Computed values

α-cristobalite SiO2(101) with 4.9 single silanols per nm², C atom (in CH3Al; bonded to 3 H and Al) of the adsorbed product of the step O-AlMe2* + H → O-AlMe* + CH4 (earlier: AlMe3 monomer binds at O-H and loses Me as CH4), coverage 0.61 per nm²
functional: PBEsol ΔSCF on r2SCAN+rVV10 geometries
remark: not checked against measurements; the product may have lower forms
C 1s binding energy shift relative to C bonded to 3 H and Al in gas-phase trimethylaluminum: -0.33 eV